Calculated properties

## La-doped layered hexagonal GaN (8.33% of cation sites, layers held flat), ε_xx = ε_yy = 0% referred to the wurtzite phase's (0001) plane, one SQS realization, Ga44La4N48
DFT-PBEsol results
remark: not checked against measurements
energy relative to the wurtzite film: 480.0 meV per formula unit

## InGaZnO4 (amorphous), In atom (neighbours O at 2.16, 2.18, 2.23 and 2.24 Å; H at 1.85 Å; nearest metal Ga at 3.16 Å; 1.85 Å from the defect) at interstitial H (charge -1; as H on metal; nearest metals In at 1.8 Å, In at 1.9 Å, Ga at 3.1 Å, Ga at 3.2 Å and Zn at 3.4 Å)
HSE06 ΔSCF on r2SCAN geometries results
remark: not checked against measurements; a learned potential made the glass; usually not the lowest form at this charge; includes a lasting rearrangement of the glass; without the cell's charged background, about 0.2 eV higher per unit of positive charge
In 3d binding energy relative to the average for indium in the defect-free film: 0.09 eV

## gas-phase reaction Mn(dmp)2 → Mn(dmp) + dmp, dmp: 3-dimethylaminopropyl
a collision-limit estimate on ωB97M-V//PBE0-D3(BJ) results
remark: not checked against measurements
log10 of an upper bound on the high-pressure rate constant in s⁻¹ at 200 °C: -14.1
log10 of an upper bound on the high-pressure rate constant in s⁻¹ at 300 °C: -7.8
log10 of an upper bound on the high-pressure rate constant in s⁻¹ at 400 °C: -3.5

## the gas-phase dissociative ionization e⁻ + InCl2(NH3) → InCl2⁺ + NH3 + 2 e⁻
ωB97M-V//ωB97X-D3(BJ) results
remark: not checked against measurements
thermodynamic threshold (T = 0 K): 8.99 eV

## OH-terminated amorphous Al2O3 (7.2 OH nm⁻²), reaction triazole* → triazole at a full inhibitor layer of 1,2,4-triazole (bound by triazole + OH* → C2H2N3* + H2O; 2.7 per nm²), lateral cell area: 1.11 nm²
r2SCAN+rVV10 results
remark: one patch of a glass that a learned potential made; the saddle may be that of another motion; the slab has a lower form
N–Al separation at the saddle point for the bond that breaks: 3.12 Å
lower limit on the imaginary-mode wavenumber at the TS: 76 cm^-1
ZPE contribution to the barrier height: -0.02 eV

## gas-phase insertion WH2Cp2 + SiCl2 → WH(SiHCl2)Cp2
transition-state theory with Eckart tunneling on ωB97M-V//ωB97X-D3(BJ) results
remark: this method missed its lab check on rates; may be far slower at low pressure
log10 of the high-pressure-limit rate constant (cm³ molecule⁻¹ s⁻¹) at 100 °C: -21.2
log10 of the high-pressure-limit rate constant (cm³ molecule⁻¹ s⁻¹) at 200 °C: -19.9
log10 of the high-pressure-limit rate constant (cm³ molecule⁻¹ s⁻¹) at 300 °C: -19.1
log10 of the high-pressure-limit rate constant (cm³ molecule⁻¹ s⁻¹) at 400 °C: -18.5

## amorphous In-Ga-Zn-O (In:Ga:Zn = 2:3:1), In atom (bonded to 5 O; 3.99 Å from the defect) at an O vacancy holding one H (charge +1; as H on metal; the missing O was bonded to 1 In and 2 Ga; nearest metals Ga at 1.7 Å, In at 2.0 Å, Ga at 2.8 Å, Ga at 2.9 Å and Ga at 3.3 Å)
DFT-r2SCAN results
remark: not checked against measurements; a learned potential made the glass; without the cell's charged background, about 0.2 eV higher per unit of positive charge; with the core hole its sign may differ
In 1s binding energy shift without final-state effects, relative to the In average in the defect-free film: 0.38 eV
initial-state In 1s core-level shift (CLS) from the same atom's binding energy in the pristine structure: -0.09 eV

## Ti5Si3 (P63/mcm, hexagonal), Ti monovacancy, Ti(6g) site
PBEsol + defect scattering theory results
remark: not checked against measurements; only the initial slope, as a whole at.% may add far less
Δρ_0,avg/c in the dilute limit: 62.0 μΩ cm per at.%

## gas-phase reaction BH3 + H2O → BH2(OH) + H2
ωB97M-V//PBE0-D3(BJ) results
remark: not checked against measurements; the barrier from the reactants' complex may be much higher
one-step activation enthalpy at 298 K relative to the separated reactants: 35.1 kJ/mol
activation Gibbs energy ΔG‡ at 298 K and 1 bar for a single step, with separated reactants as the zero of energy: 74 kJ/mol
activation Gibbs energy ΔG‡ at 500 K and 1 bar for a single step, with separated reactants as the zero of energy: 101 kJ/mol
activation Gibbs energy ΔG‡ at 700 K and 1 bar for a single step, with separated reactants as the zero of energy: 129 kJ/mol

## amorphous HfO2 with 6.7 OH per nm², surface Hf atom (bonded to 6 O, and to O of the adsorbate; 3.2 Å below the adsorbate-free surface's top heavy atom) beside intact adsorbed iPrOH, coverage 0.84 per nm²
r2SCAN ΔSCF on r2SCAN+rVV10 geometries results
remark: its lab check passed, but had no case like this; one small patch, and a learned potential made the glass; its calibration, in a metal, may not carry over; less sure for a transition metal in a compound
Hf 4f7/2 BE (vs. E_vac of the adsorbate-free surface, one-point calibration to experiment): 20.80 eV

## Ir(111) (clean surface), Cl atom (bonded to 3 Ir of the surface) of reacted SiCl4 (split into Cl3Si (on Ir) and Cl (on Ir)), surface coverage 0.98 nm⁻²
r2SCAN ΔSCF on r2SCAN+rVV10 geometries results
remark: its lab check passed, but had no case like this; other products may be lower
Cl 2p3/2 core-level binding energy relative to E_F (calibrated against one experimental peak): 198.75 eV

## ligand redistribution AlF3(g) + Al(CH3)2Cl(g) → AlClF2(g) + Al(CH3)2F(g)
CCSD(T)//ωB97X-D3(BJ) results
remark: not checked against measurements
heat of reaction ΔH at 298 K: 1.3 kJ/mol

## SiH3SiH/HfSi(210) adsorption system (Si-terminated surface, crystal axes chosen so that b < c < a)
rev-vdW-DF2 results
remark: an adsorbate has partly split
q_Bader(ads): -0.79 e
work function shift on adsorption at 1 adsorbate per 1.07 nm²: 0.36 eV
highest unscaled harmonic adsorbate frequency ω_max: 2073 cm^-1

## amorphous In-Zn oxide (In:Zn = 1:1), O atom (neighbours In at 2.06 Å (which has 5 O), In at 2.14 Å (5 O), In at 2.19 Å (6 O); 3.16 Å from the defect) at an O vacancy (charge 0; the missing O was bonded to 3 In and 1 Zn; nearest metals In at 2.0 Å, In at 2.4 Å, Zn at 2.6 Å, In at 2.8 Å and Zn at 3.4 Å)
r2SCAN with half a core hole results
remark: such values missed their lab check; a learned potential made the glass
O K-edge XAS onset shift vs. the same atom in the defect-free structure: -0.72 eV
O K-edge XAS spectral centroid relative to that of the same atom in the absence of the defect: 0.29 eV

## the gas-phase ion-pair formation e⁻ + WCl5(AsH3) → WCl4(AsH3)⁺ + Cl⁻ + e⁻
PBE0-D3(BJ)//ωB97X-D3(BJ) results
remark: not checked against measurements
thermodynamic threshold (T = 0 K): 6.83 eV

## RhSi (P213, cubic), free-standing [111] NW (diameter 0.45 nm), 10 atoms per unit cell, composition Rh5Si5, T = 300 K, transport along the wire axis
PBEsol + non-self-consistent spin-orbit coupling on rescaled r2SCAN geometries results
remark: not checked against measurements; partly reconstructed from the ideal cut
ballistic conductance: 1.39 G₀
ballistic conductance per unit cross-sectional area: 0.685 ×10¹⁵ S/m²
ratio of ballistic conductance per cross-sectional area to that of the bulk: 6.81
electrical conductivity normalized to the bulk value for the same constant relaxation time: 7.82

## Gd-substituted wurtzite Al0.67Sc0.33N (16.7% cation-site substitution), fully relaxed Al24Sc16Gd8N48 supercell, one special quasi-random structure
DFT-PBEsol results
remark: the same calculation in r2SCAN+rVV10 missed its lab check
square of the thickness-mode electromechanical coupling factor k_t: 26.5 %

## Si3Ge (P-4m2) with Bi on 6.25% of the Ge sites (7.5×10²⁰ cm⁻³), ordered alloy, periodic array of neutral dopants, at the undoped r2SCAN lattice, no spin-orbit coupling
TASK on r2SCAN geometries results
remark: not checked against measurements
Fermi velocity relative to that of the undoped band, corrected for supercell zone folding: 1.01
unfolded spectral weight at the Fermi wave vector k_F: 82 %
relative Bi weight in the band's Fermi-surface states: 8.0 %
Fermi-surface band character from the original atom on the dopant site, before substitution: 1.6 %

## bare Mo(110) slab, reaction Hf(MeCp)2Me(OMe) → Hf(MeCp)2Me* + OMe* (Hf(MeCp)2Me(OMe) = methoxo(methyl)bis(methylcyclopentadienyl)hafnium), lateral cell area: 1.12 nm²
optB88-vdW//r2SCAN+rVV10 results
remark: r2SCAN+rVV10 missed its lab check on barriers; a higher saddle may lie on the way; crowded by its periodic images
E_TS relative to the separated reactants: -1.64 eV

## amorphous Si3N4 with surface densities of 4.3 NH2 and 4.3 NH per nm², reaction N-H* + Ru(dmpd)2 → N-Ru(dmpd)* + Hdmpd (Ru(dmpd)2 = bis(2,4-dimethylpentadienyl)ruthenium) at a full inhibitor layer of acetylacetone (enol) (bound by Hacac + NH2* → C5H7O2* + NH3; 3.4 per nm²), less one molecule per cell,, lateral cell area: 1.16 nm²
ωB97M-V//r2SCAN+rVV10 results
remark: not checked against measurements; its edge-sharing tetrahedra may be unusually reactive; one patch of a glass that a learned potential made; the slab has a lower form
ΔE, separated reactants → adsorbed products: 1.77 eV
reaction energy including product desorption, relative to the separated reactants: 1.73 eV

## gas-phase reaction BCl2(OiPr) → BCl2(OH) + propene
transition-state theory on PBE0-D3(BJ) results
remark: not checked against measurements
log10 of the HPL rate constant k∞ in s⁻¹ at 200 °C: -10.9
log10 of the HPL rate constant k∞ in s⁻¹ at 300 °C: -6.6
log10 of the HPL rate constant k∞ in s⁻¹ at 400 °C: -3.5

## Ga dangling bond (backed by three N) with added OH near the interface of SiO2 on the polar faces of GaN, d = 0.7 Å into GaN, interface 1: Ga-polar GaN(0001)/SiO2
TASK results
remark: one site in one model; a lower structure may be missing; the passivant also bonds to other atoms; the defect moves or rebonds away from this site; the same calculation in HSE06 missed its lab check
E(+2/0) − E_V, with E_V of GaN: 1.43 eV

## gas-phase dissociative ionization e⁻ + InMe2(hfac) → InMe(hfac)⁺ + CH3 + 2 e⁻, hfac: hexafluoroacetylacetonato
ωB97M-V//ωB97X-D3(BJ) results
remark: not checked against measurements
thermodynamic threshold (T = 0 K): 9.51 eV

## the reaction SiICH2CHCH2* → SiCH2CHCH2* + I* on Si-terminated IrSi(011) (axes b < a < c)
rev-vdW-DF2 results
remark: not checked against measurements
surface reaction energy ΔE, each adsorbate in its own cell: 0.09 eV